Relaxed structures from a DFT study of one Cs atom on free-standing monolayer 1H-WSe2 with O in place of one Se of the upper face

They can include metastable forms and reference structures, such as a clean host or a free molecule. Learned potentials proposed many of the starting structures, and made any amorphous part.

A slab (CsOSe53W27, net moment 1 μB), relaxed in r2SCAN+rVV10:
82
Lattice="14.8463 8.5715 0 -14.8463 8.5715 0 0 0 17" pbc="T T F"
Se -0.003 0.023 5.693
Se -4.958 2.885 5.946
Se -1.665 2.877 5.899
Se 1.663 2.88 5.903
Se 4.957 2.887 5.942
Se -9.894 5.735 5.932
Se 0 5.746 5.932
Se 3.303 5.735 5.95
Se 9.889 5.732 5.932
Se -11.543 8.608 5.902
Se 11.541 8.609 5.898
Se -3.297 11.449 5.949
Se -0.002 11.44 5.941
Se -1.644 14.296 5.902
Se 1.64 14.297 5.901
Se -6.6 5.739 5.957
Se -3.304 5.734 5.952
Se 6.599 5.741 5.958
Se -8.25 8.599 5.952
Se -4.95 8.594 5.963
Se -1.653 8.591 5.957
Se 1.652 8.593 5.956
Se 4.948 8.595 5.963
Se 8.247 8.599 5.951
Se -6.598 11.449 5.957
Se 3.294 11.449 5.951
Se 6.595 11.451 5.957
W -1.561 0.923 7.487
W 1.554 0.92 7.488
W -0.001 15.368 7.488
W -6.601 3.834 7.618
W -3.292 3.814 7.6
W -0.006 3.814 7.563
W 3.298 3.818 7.599
W 6.598 3.832 7.617
W -11.567 6.7 7.564
W -8.261 6.692 7.612
W -4.949 6.686 7.623
W -1.649 6.677 7.611
W 1.65 6.68 7.611
W 4.945 6.685 7.622
W 8.259 6.695 7.611
W 11.559 6.702 7.563
W -6.604 9.548 7.622
W -0.001 9.546 7.616
W 6.602 9.548 7.622
W 9.916 9.548 7.599
W -9.915 9.556 7.6
W -3.298 9.552 7.622
W 3.295 9.55 7.622
W -4.941 12.408 7.611
W -1.638 12.412 7.598
W 1.633 12.414 7.599
W 4.94 12.412 7.611
O -0.004 0.023 8.521
Se -1.61 2.796 9.216
Se 1.61 2.8 9.211
Se -11.639 8.602 9.214
Se 11.638 8.601 9.216
Se -1.601 14.382 9.212
Se 1.596 14.383 9.215
Se -4.939 2.873 9.269
Se 4.937 2.876 9.272
Se -6.609 5.74 9.28
Se -3.291 5.715 9.274
Se 0 5.702 9.257
Se 3.29 5.715 9.275
Se 6.608 5.741 9.278
Se -9.933 5.757 9.258
Se 9.928 5.754 9.257
Se -8.273 8.598 9.274
Se -4.95 8.595 9.284
Se -1.648 8.584 9.278
Se 1.647 8.586 9.279
Se 4.947 8.595 9.284
Se 8.271 8.598 9.274
Se -6.593 11.457 9.279
Se -3.284 11.47 9.274
Se -0.003 11.463 9.27
Se 3.282 11.47 9.273
Se 6.591 11.458 9.28
Cs 0.007 0.027 11.307

A slab (CsOSe53W27, net moment 1 μB), relaxed in r2SCAN+rVV10:
82
Lattice="14.8463 8.5715 0 -14.8463 8.5715 0 0 0 17" pbc="T T F"
Cs -1.903 1.098 5.318
Se -14.801 8.545 8.079
Se 1.693 2.839 8.293
Se -4.941 2.852 8.333
Se -1.639 2.858 8.32
Se -9.869 5.697 8.327
Se -3.281 5.706 8.346
Se 0.026 5.71 8.332
Se 3.326 5.702 8.349
Se -11.515 8.573 8.293
Se -8.225 8.562 8.345
Se 8.263 8.559 8.347
Se 11.551 8.561 8.32
Se -9.863 11.42 8.339
Se -3.275 11.411 8.349
Se 0.024 11.402 8.339
Se 3.318 11.412 8.345
Se -4.933 14.265 8.332
Se -1.613 14.257 8.293
Se 1.664 14.257 8.294
Se -6.579 5.708 8.353
Se 6.62 5.703 8.356
Se -4.927 8.559 8.36
Se -1.629 8.558 8.355
Se 1.674 8.556 8.355
Se 4.969 8.558 8.361
Se -6.574 11.414 8.355
Se 6.613 11.414 8.353
W -1.515 0.874 9.884
W -13.262 9.458 9.886
W 0.024 15.327 9.886
W -6.578 3.797 10.01
W -3.29 3.788 9.996
W 0.041 3.777 9.964
W 3.315 3.777 9.993
W -1.626 6.643 10.009
W 1.67 6.643 10.009
W 4.97 6.65 10.019
W -11.544 6.665 9.957
W -8.238 6.661 10.006
W -4.924 6.65 10.018
W 8.281 6.656 10.009
W -9.893 9.511 9.992
W -6.583 9.51 10.019
W -3.274 9.513 10.019
W 0.023 9.51 10.014
W 3.318 9.516 10.019
W 6.624 9.51 10.018
W 9.92 9.526 9.996
W -8.225 12.368 10.014
W -4.919 12.375 10.009
W -1.614 12.382 9.993
W 1.662 12.382 9.992
W 4.959 12.374 10.006
W -3.251 15.219 9.964
O -14.815 8.553 10.9
Se 1.637 2.749 11.615
Se -1.589 2.753 11.598
Se -11.622 8.568 11.609
Se 11.667 8.57 11.599
Se -1.563 14.349 11.615
Se 1.615 14.351 11.608
Se -4.918 2.839 11.669
Se -9.912 5.722 11.652
Se -6.588 5.704 11.673
Se -3.268 5.679 11.674
Se 0.025 5.66 11.657
Se 3.312 5.675 11.671
Se 6.629 5.702 11.677
Se 1.669 8.55 11.678
Se -8.255 8.561 11.671
Se -4.927 8.558 11.682
Se -1.624 8.55 11.677
Se 4.971 8.559 11.682
Se 8.293 8.562 11.674
Se -9.889 11.405 11.664
Se -6.571 11.421 11.678
Se -3.259 11.436 11.671
Se 0.025 11.433 11.665
Se 3.304 11.439 11.671
Se 6.612 11.424 11.673
Se -4.889 14.291 11.658

A slab (CsOSe53W27, net moment 1 μB), relaxed in r2SCAN+rVV10:
82
Lattice="14.8463 8.5715 0 -14.8463 8.5715 0 0 0 17" pbc="T T F"
Cs -3.317 1.915 5.346
Se -14.833 8.563 8.053
Se 1.674 2.849 8.27
Se -4.969 2.868 8.327
Se -1.643 2.857 8.294
Se -9.891 5.71 8.302
Se -6.6 5.721 8.328
Se -3.296 5.715 8.319
Se 0.01 5.72 8.305
Se 3.308 5.711 8.322
Se 6.601 5.712 8.328
Se -11.54 8.584 8.269
Se -8.247 8.574 8.32
Se -4.946 8.57 8.334
Se -1.646 8.57 8.329
Se 1.656 8.569 8.329
Se 4.951 8.569 8.334
Se 8.248 8.568 8.318
Se 11.55 8.565 8.294
Se -9.884 11.43 8.313
Se -6.593 11.424 8.328
Se -3.292 11.422 8.322
Se 0.005 11.416 8.314
Se 3.297 11.426 8.32
Se 6.591 11.427 8.329
Se -4.95 14.273 8.305
Se -1.63 14.268 8.27
Se 1.642 14.273 8.268
W -1.53 0.882 9.867
W 0.023 3.789 9.94
W -11.565 6.676 9.932
W -13.288 9.466 9.862
W -3.27 15.228 9.94
W 0.005 15.344 9.861
W -6.607 3.814 9.989
W -3.296 3.799 9.97
W 3.297 3.788 9.969
W -8.259 6.672 9.98
W -4.942 6.659 9.991
W -1.64 6.654 9.981
W 1.653 6.654 9.982
W 4.952 6.66 9.992
W 8.262 6.665 9.981
W -9.914 9.523 9.966
W -6.602 9.52 9.992
W -3.293 9.524 9.992
W 0.005 9.522 9.988
W 3.3 9.529 9.992
W 6.608 9.521 9.991
W 9.908 9.525 9.97
W -8.244 12.377 9.988
W -4.937 12.383 9.982
W -1.633 12.394 9.969
W 1.642 12.397 9.967
W 4.938 12.388 9.98
O -14.834 8.564 10.886
Se -4.936 2.849 11.637
Se -1.603 2.765 11.579
Se 1.619 2.761 11.591
Se -9.932 5.734 11.627
Se -6.608 5.719 11.65
Se -3.284 5.69 11.645
Se 0.008 5.673 11.632
Se 3.295 5.687 11.645
Se 6.611 5.712 11.65
Se -11.642 8.579 11.584
Se -8.275 8.573 11.645
Se -1.642 8.561 11.65
Se 8.277 8.57 11.646
Se 11.649 8.576 11.578
Se -9.908 11.415 11.64
Se -3.278 11.446 11.645
Se 0.006 11.444 11.639
Se 6.589 11.434 11.649
Se 3.284 11.451 11.645
Se -4.91 14.299 11.631
Se -1.581 14.36 11.591
Se 1.595 14.364 11.585
Se -4.946 8.568 11.654
Se 1.652 8.562 11.651
Se 4.953 8.57 11.654
Se -6.589 11.431 11.65

A slab (CsOSe53W27, net moment 1 μB), relaxed in r2SCAN+rVV10:
82
Lattice="14.8463 8.5715 0 -14.8463 8.5715 0 0 0 17" pbc="T T F"
Cs 0.001 3.802 5.361
Se -0.002 17.109 8.036
Se -1.684 2.812 8.272
Se 1.682 2.815 8.274
Se -6.605 5.694 8.315
Se -3.31 5.692 8.303
Se -0.001 5.719 8.303
Se 3.308 5.693 8.301
Se 6.604 5.694 8.315
Se -11.546 8.556 8.258
Se -8.252 8.551 8.309
Se -4.954 8.552 8.321
Se -1.657 8.553 8.314
Se 1.655 8.555 8.314
Se 4.951 8.552 8.32
Se 8.25 8.551 8.309
Se 11.544 8.555 8.255
Se -9.884 11.41 8.3
Se -6.597 11.404 8.313
Se -3.299 11.405 8.305
Se -0.001 11.396 8.297
Se 3.297 11.406 8.306
Se 6.595 11.405 8.314
Se 9.883 11.409 8.303
Se -1.642 14.247 8.255
Se 1.639 14.249 8.255
Se -4.954 14.257 8.289
Se 4.95 14.259 8.29
W -13.303 9.424 9.85
W 13.296 9.424 9.849
W -0.001 15.323 9.844
W -0.003 3.763 9.914
W -3.281 15.225 9.92
W 3.276 15.225 9.921
W -3.301 3.777 9.955
W 3.304 3.778 9.954
W -8.265 6.647 9.969
W -4.95 6.64 9.977
W -1.663 6.638 9.968
W 1.662 6.64 9.967
W 4.947 6.64 9.976
W 8.263 6.648 9.968
W -9.921 9.504 9.955
W -6.608 9.503 9.979
W -3.299 9.509 9.978
W -0.002 9.502 9.972
W 3.297 9.509 9.978
W 6.605 9.503 9.979
W 9.922 9.499 9.955
W -8.247 12.356 9.974
W -4.942 12.364 9.968
W -1.639 12.369 9.952
W 1.635 12.37 9.953
W 4.94 12.366 9.969
W 8.244 12.358 9.975
O -0.003 17.108 10.875
Se -1.611 2.739 11.562
Se 1.61 2.742 11.559
Se -6.611 5.694 11.636
Se -3.294 5.669 11.633
Se -0.001 5.653 11.603
Se 3.293 5.669 11.633
Se 6.609 5.694 11.634
Se -1.65 8.542 11.636
Se 1.648 8.543 11.635
Se 4.95 8.55 11.639
Se -11.65 8.555 11.573
Se -8.279 8.552 11.631
Se -4.953 8.55 11.639
Se 8.277 8.552 11.631
Se 11.648 8.553 11.575
Se -9.913 11.398 11.627
Se -6.594 11.412 11.638
Se -3.283 11.429 11.632
Se -0.002 11.423 11.625
Se 3.282 11.428 11.632
Se 6.592 11.412 11.638
Se 9.911 11.397 11.625
Se -4.912 14.282 11.616
Se -1.591 14.338 11.568
Se 1.588 14.34 11.57
Se 4.908 14.283 11.616
